[r²SCAN] Ta2Ni9Cu [P4/mmm]: bulk elastic modulus = 228 GPa
[r2SCAN+rVV10] InAsTe3 [Cm], no spin: formation energy from the elements = -0.18 eV/atom
[r2SCAN+U] Na2Ni3O5 [P-1]: Λ50 (r2SCAN+U phonon BTE, 300 K) = 33.0 nm, relative weight of four-phonon processes in the scattering of heat-conducting phonons at 300 K (r2SCAN+U Boltzmann transport) = 4.2 %
[r²SCAN] CuZr2S4 [Fd-3m]: cell volume per atom = 20.1 Å³/atom
[HSE06] Cd4BeTe5 [I-4], temperature: 300: phonon thermal conductivity in the direction of highest conductivity at 300 K from HSE06 Boltzmann transport calculations = 4.46 W/(m·K), average isotopically pure lattice thermal conductivity at 300 K (BTE, HSE06) = 4.35 W/(m·K), proportion of heat-carrying phonon scattering due to 4-phonon interactions at 300 K (Peierls-Boltzmann equation, HSE06 hybrid functional) = 15.6 %, Λ at κ_cum/κL = 0.5 (HSE06 phonon BTE, 300 K) = 179.5 nm, a-axis lattice thermal conductivity at 300 K (BTE, HSE06) = 4.46 W/(m·K), lattice thermal conductivity κb at 300 K from HSE06 BTE calculations = 4.46 W/(m·K)
[HSE06] CuHg2GaS4 [Cm]: theoretical minimum direct band gap = 0.69 eV, mass density = 5.92 g/cm³, decomposition energy (negative if stable) = 63 meV/atom
[r²SCAN] TiSn2O6 [P4_2/mnm]: LTC in the direction of easiest heat flow at 300 K from the phonon Boltzmann equation at the r2SCAN level = 21.21 W/(m·K)
[r²SCAN] ZnIn2SnP4 [I-4]: high-frequency dielectric constant = 10.15, minimum optical phonon frequency at q = 0 = 76 cm-1, highest zone-centre vibrational frequency including the LO shift = 354 cm-1, largest principal static dielectric constant = 12.86